Task: estimate the r²SCAN+rVV10 result for the reaction HfCp(NMe2)3 → Hf(C5H5)(NMe2)2* + NMe2* (HfCp(NMe2)3 = (cyclopentadienyl)tris(dimethylamido)hafnium) at a full inhibitor layer of benzaldehyde (bound by benzaldehyde → C7H5O* + ½ H2; 2.5 per nm²) on Ru(0001) (clean surface) (lateral cell area: 1.57 nm²) (remark: not checked against measurements; the inhibitors move aside, over an unknown barrier).
Answer: energy change of reaction from isolated reactants to adsorbed products 1.54 eV